Computed values

monoclinic ordered Hf1.5Zr0.5C in Pm, monoclinic (-1% [010] uniaxial strain) was studied in r2SCAN, where its DOS within ~0.2 eV of E_F equals 0.535 states/eV per atom, its total energy per atom referenced to zero strain equals 1.002 meV atom⁻¹ and its σ (uniaxial, tension positive) equals -2.396 GPa.
Within r2SCAN, cubic Zr3Ir in Pm-3n, cubic is found to have a DOS within ~0.2 eV of E_F of 1.214 states/eV per atom.
tetragonal LaNd2SnO in P4/mmm, tetragonal was studied in PBEsol (remark: doubtful: the cells may be in different spin or electronic states, so their differences needn't come from the stated change), where its DOS within ~0.2 eV of E_F equals 3.394 states/eV per atom, its spin polarization near the Fermi level equals 87.82 % and its maximum spin magnetic moment on a single atom equals 3.283 μ_B.
tetragonal MnCu4S5 in I-4, tetragonal (biaxial ε_∥ = -2%, (001) plane) was studied in r2SCAN, where its DOS within ~0.2 eV of E_F equals 0.514 states/eV per atom, its spin polarization near the Fermi level equals 30.63 % and its maximum spin magnetic moment on a single atom equals 2.488 μ_B.
Within HSE06, orthorhombic PdAu5Cu4 in Cmmm, orthorhombic is found to have a DOS within ~0.2 eV of E_F of 0.204 states/eV per atom.
Hf3S4SeTe in P3m1 was studied in LAK, where its DOS within ~0.2 eV of E_F equals 0.188 states/eV per atom.
Within PBEsol, Sn2Zr2O in P4/mmm is found to have a DOS within ~0.2 eV of E_F of 0.727 states/eV per atom.
Within AM05, PdInSn in P4mm (at 4 GPa) (remark: doubtful) is found to have a DOS within ~0.2 eV of E_F of 0.434 states/eV per atom.
Within PBEsol, orthorhombic V6Cu3Ag in Amm2, orthorhombic (biaxial ε_∥ = +2%, (100) plane) is found to have a DOS within ~0.2 eV of E_F of 0.840 states/eV per atom, a total energy per atom referenced to zero strain of 9.770 meV atom⁻¹ and a half-trace of the in-plane stress tensor (compression negative) of 5.702 GPa.
Within r2SCAN, SrPtAs2 in Cmcm is found to have a DOS within ~0.2 eV of E_F of 0.299 states/eV per atom.
Within BEEF-vdW, rhombohedral Zr4NbCN4 in R3m, rhombohedral is found to have a DOS within ~0.2 eV of E_F of 0.336 states/eV per atom.
Within r2SCAN, orthorhombic ordered Hf1.5Ti0.5Pt3 in Amm2, orthorhombic (biaxial ε_∥ = +1%, (001) plane) is found to have a DOS within ~0.2 eV of E_F of 0.469 states/eV per atom, a total energy per atom referenced to zero strain of 3.682 meV atom⁻¹ and a half-trace of the in-plane stress tensor (compression negative) of 3.507 GPa.
rhombohedral GeBi2Se2Te2 in R-3m, rhombohedral (at a pressure of 6 GPa) was studied in MS-B86bl (remark: doubtful), where its DOS within ~0.2 eV of E_F equals 0.380 states/eV per atom.
AuSnSb in F-43m was studied in PBEsol+D3(BJ), where its DOS within ~0.2 eV of E_F equals 0.370 states/eV per atom and its average electron speed at the Fermi level equals 6.530 10⁵ m/s.
Within LDA (VWN), orthorhombic TaRu3 in Pmm2, orthorhombic (keeping the CrRu3 lattice) is found to have a DOS within ~0.2 eV of E_F of 0.968 states/eV per atom and an average electron speed at the Fermi level of 4.011 10⁵ m/s.
Ti2V2C3 in R3m (at 12 GPa) was studied in WC, where its DOS within ~0.2 eV of E_F equals 0.459 states/eV per atom.